Calculated properties

Crystal; System; Theory; Remark; Result
H elimination from adsorbed cyclo[CH₂CH₂CH₂CH₂CH₂CH] to cyclo[CH₂CH₂CH₂CH₂CHCH]* and H* on the tetragonal MoSi₂(110) surface terminated by both Mo and Si; -; harmonic transition-state theory on rev-vdW-DF2; "this method missed its lab check on barriers; the barrier may be too low, as DFT didn't follow the whole path"; "log10 of the forward rate constant in s⁻¹ (200 °C) 6.8; log10 of the forward rate constant in s⁻¹ (300 °C) 8.0; log10 of the forward rate constant in s⁻¹ (400 °C) 8.8; log10 of the backward rate constant in s⁻¹ (300 °C, per site at unit coverages) 5.4"
reaction Rh(cod)(Cp)* → Rh(cyclo[CH2CH2CHCHCH2CHCHCH])(Cp)* + H* on Rh(211) precovered with 11.2 H per nm²; 1.78 nm² cell, cod: 1,5-cyclooctadiene; harmonic transition-state theory on r2SCAN+rVV10//rev-vdW-DF2; "the same calculation in rev-vdW-DF2 missed its lab check on clean surfaces' barriers; an adsorbate's ring lies on the surface, and has nearly left its metal; the barrier may be too high, as the path starts above the reactants' lowest state; the slab's lower magnetic state isn't used; may be too fast, as any rise to the separated fragments isn't counted"; "log10 of the forward rate constant in s⁻¹ (200 °C) 8.8; log10 of the forward rate constant in s⁻¹ (300 °C) 9.4; log10 of the forward rate constant in s⁻¹ (400 °C) 9.9"